{"compound": "Sr2In2O5 (strontium indium oxide)", "space_group": "Pnma", "method": "DFT-r2SCAN", "hydrogenic donor binding energy [meV]": 37.5, "a_B* of a hydrogen-like donor [Å]": 15.0, "static permittivity ε_s in the screened Coulomb potential of a point charge": 12.7}
{"compound": "Bi2WO6 (bismuth tungsten oxide)", "space_group": "Aea2", "method": "DFT-r2SCAN", "ρ [g/cm³]": 9.24, "energy above the convex hull of competing phases [meV per atom]": -44, "cohesion energy [eV/atom]": 5.11, "expt.": "Bi2WO6 (Pca21): density 9.5 g/cm³"}
{"compound": "Cu8MnAl15O32", "space_group": "C2/m", "method": "r2SCAN+U", "volume [Å^3/atom]": 9.4}
{"compound": "orthorhombic ZnSnN2", "space_group": "Pna2_1", "method": "r2SCAN+rVV10", "ρ [g/cm³]": 6.58, "energy above the convex hull of competing phases [meV per atom]": -104, "cohesion energy [eV/atom]": 3.81}
{"compound": "epsilon-InSe", "space_group": "P-6m2", "method": "G₀W₀@r2SCAN (with r2SCAN's spin-orbit coupling added)", "calculated lowest direct G₀W₀ quasiparticle gap including SOC [eV]": 1.39, "calculated E_g,dir − E_g (G0W0+SOC) [eV]": 0.00}
{"compound": "K3BiO4 (potassium bismuth oxide)", "space_group": "P-1", "system": "(10-1) face", "method": "DFT-r2SCAN", "surface energy [J/m2]": 0.38}
{"compound": "Sr3Al3N5", "space_group": "P-1", "method": "evGW0", "calculated bandgap [eV]": 3.92}
{"compound": "NaLi2Bi", "space_group": "Fm-3m", "system": "(331) surface", "method": "r2SCAN+rVV10", "surface energy [J/m2]": 0.58}
{"compound": "intermetallic Sc2MgHf", "space_group": "P4/mmm", "system": "(001) face", "method": "DFT-r2SCAN", "O adsorption energy (r2SCAN) [eV]": -3.908}
{"compound": "Cu8Zn2Si", "space_group": "C2/m", "method": "DFT-r2SCAN", "modulus of elasticity in shear [GPa]": 50, "Young's modulus of elasticity [GPa]": 136}
{"compound": "ZrO2", "space_group": "Pca21", "system": "(210) surface", "method": "DFT-r2SCAN", "E_vac − E_CBM (semilocal DFT) [eV]": 2.40, "ionization potential (semilocal DFT) [eV]": 6.79, "expt.": "ZrO2 (phase not stated): electron affinity 2.07 eV"}
{"compound": "Cs4MgCl6 (cesium magnesium chloride)", "space_group": "R-3c", "method": "r2SCAN+rVV10", "magnetic moment per atom [Bohr magnetons per atom]": 0.00}